First-principles data

When D019 Mn₃Ge ([0001] axis strained by +1.5%, remaining dimensions unchanged) is calculated with MACE-MPA-0 (machine-learned potential), the strain energy is 1.858 meV per atom and the uniaxial stress (tension positive) is 3.264 GPa.
When triclinic C₄H₁₀O in P1 (under an applied pressure of 1.5 GPa) is calculated with HSE06+D3(BJ) (remark: doubtful: the cell isn't fully relaxed), the lowest Γ-point phonon frequency excluding acoustic modes (imaginary reported as negative) is 66.15 1/cm.
When monoclinic YLuCd₂P₂O₂ in P2/m is calculated with HSE06 hybrid DFT, the computed lowest direct band-gap energy E_dir is 1.494 eV and the median optical transition energy E_med is 5.255 eV.
We ran PET-OMat-S (machine-learned potential) on Pb3Zn2Te5 in R-3m and found that its lowest Γ-point phonon frequency excluding acoustic modes (imaginary reported as negative) is -69.88 1/cm.
When orthorhombic Fe₂MnNi₄ in Imm2 is calculated with PET-OMat-S (machine-learned potential), the volume per atom is 11.0 Å³ per atom.
We ran DFT (PBEsol) on trigonal In₃Ga₃Sb₂As₄ in P3m1 and found that its E_f is -0.12 eV/atom.
When CrPt2In in P4/mmm (-2.4% biaxial strain in the (001) plane) is calculated with PBEsol+DMFT, the largest persistent d-electron local moment in the paramagnet is 4.180 μB and the maximum instantaneous local moment of a d shell is 4.290 μB.
We ran WC on Cs2Hg2Te3 in C2/m and found that its computed lowest direct band-gap energy E_dir is 0.329 eV.